We ran DFT (r2SCAN) on monoclinic Zr4V3CrAs4 (P21/m) and found that its computed band gap is 0.00 eV.